{"compound": "hydrogenated amorphous silicon nitride (SiN:H) with 20% H (modelled as Si44N62H26)", "system": "reaction Si-N + NH3 → Si-NH2 + H-N of one molecule with one Si-N bond, at one 1.72 Å bond picked as typical, with the attacked Si bonded to 4 N, and the leaving N to 3 Si at angles of 123° and 147° to the bond", "method": "r2SCAN+rVV10", "remark": "not checked against measurements; the glass is a bond-switching model", "energy of the molecule beside the bond before it reacts (relative to the free gas and the empty glass) [eV]": -0.25}
{"compound": "hydrogenated amorphous silicon carbonitride (a-SiCN:H, 39 at.% H, Si36N22C28H54 cell)", "system": "reaction Si-CH3 + H2S → Si-SH + CH4 of one molecule with one Si-CH3 bond, a single 1.87 Å bond, picked for its low TS energy, between the attacked Si (bound to 1 N, 3 C) and the leaving C (bound to 3 H, 1 Si, angles to the bond 111°, 111°, 112°)", "method": "PBE0-D3(BJ) on r2SCAN+rVV10 geometries", "remark": "not checked against measurements; the glass is a bond-switching model", "energy of the molecule beside the bond before it reacts (relative to the free gas and the empty glass) [eV]": -0.35}
{"compound": "organosilica glass (SiCOH) with Si:CH3 = 3:2 (model composition Si27C18O45H54)", "system": "reaction Si-CH3 + H2S → Si-SH + CH4 of one molecule with one Si-CH3 bond, a single 1.84 Å bond, picked for its low TS energy, between the attacked Si (bound to 3 O, 1 C) and the leaving C (bound to 3 H, 1 Si, angles to the bond 109°, 112°, 112°)", "method": "r2SCAN+rVV10", "remark": "not checked against measurements; the glass is a bond-switching model", "energy of the molecule beside the bond before it reacts (relative to the free gas and the empty glass) [eV]": -0.26}
{"compound": "hydrogenated amorphous silicon carbide (SiC:H) with 42% H (modelled as Si40C44H60)", "system": "reaction Si-C + H2O → Si-OH + H-C of one molecule with one Si-C bond, at one 1.9 Å bond picked as typical, with the attacked Si bonded to 4 C, and the leaving C to 2 H and 2 Si at angles of 106°, 108° and 109° to the bond", "method": "PBE0-D3(BJ) on r2SCAN+rVV10 geometries", "remark": "not checked against measurements; the glass is a bond-switching model", "energy of the molecule beside the bond before it reacts (relative to the free gas and the empty glass) [eV]": -0.21}
{"compound": "Si32P4O74 supercell representing PSG with Si/P = 8", "system": "reaction Si-O + H2 → Si-H + H-O of one molecule with one Si-O bond, attack on Si bonded to 4 O, cleaving one 1.63 Å bond to O that bridges 2 Si at 156°, site chosen for low product energy", "method": "r2SCAN+rVV10", "remark": "not checked against measurements; the glass is a bond-switching model", "energy of the molecule beside the bond before it reacts (relative to the free gas and the empty glass) [eV]": 0.23}
{"compound": "SiO2 glass with six Si atoms per OH group (represented by Si36O75H6)", "system": "reaction Si-OH + HF → Si-F + H2O of one molecule with one Si-OH bond, for cleavage of one typical Si–O bond of length 1.61 Å, Si center bound to 4 O, departing O bound to 1 H and 1 Si, Si–O–H angle 124°", "method": "PBE0-D3(BJ) on r2SCAN+rVV10 geometries", "remark": "not checked against measurements; the glass is a bond-switching model", "energy of the molecule beside the bond before it reacts (relative to the free gas and the empty glass) [eV]": -0.55}
{"compound": "SiO2 glass", "system": "reaction Si-O + HBr → Si-Br + H-O of one molecule with one Si-O bond, attack on Si bonded to 4 O, cleaving one typical 1.61 Å bond to O that bridges 2 Si at 158°", "method": "rev-vdW-DF2 on r2SCAN+rVV10 geometries", "remark": "not checked against measurements; a learned potential made the glass", "energy of the molecule beside the bond before it reacts (relative to the free gas and the empty glass) [eV]": -0.24}
{"compound": "amorphous fluorinated silicon oxide (SiOF) with 7 at.% fluorine (simulation cell Si36F8O68)", "system": "reaction Si-F + HBr → Si-Br + HF of one molecule with one Si-F bond, r(Si–F) = 1.58 Å, one bond selected for low E_product, attacked Si CN = 1 (F) + 3 (O), leaving F CN = 1 (Si)", "method": "r2SCAN on r2SCAN+rVV10 geometries", "remark": "not checked against measurements; the glass is a bond-switching model", "energy of the molecule beside the bond before it reacts (relative to the free gas and the empty glass) [eV]": -0.18}
{"compound": "organosilicate glass (SiCOH) with CH3/Si = 1 (Si22C22O33H66 model)", "system": "reaction Si-CH3 + HF → Si-F + CH4 of one molecule with one Si-CH3 bond, one representative site, d(Si–C) = 1.84 Å, attacked Si bound to 3 O + 1 C, leaving C to 3 H + 1 Si, ∠Si–C–X = 110°, 111°, 113°", "method": "r2SCAN+rVV10", "remark": "not checked against measurements; the glass is a bond-switching model", "energy of the molecule beside the bond before it reacts (relative to the free gas and the empty glass) [eV]": -0.54}
{"compound": "amorphous SiBCN with 8% H (modelled as Si28B24N54C8H10)", "system": "reaction Si-N + H2 → Si-H + H-N of one molecule with one Si-N bond, at one 1.86 Å bond picked for a low transition state, with the attacked Si bonded to 3 N and 1 C, and the leaving N to 3 Si at angles of 107° and 119° to the bond", "method": "PBE0-D3(BJ) on r2SCAN+rVV10 geometries", "remark": "not checked against measurements; the glass is a bond-switching model; this glass's gap and easiest reactions may be those of defects", "energy of the molecule beside the bond before it reacts (relative to the free gas and the empty glass) [eV]": -0.05}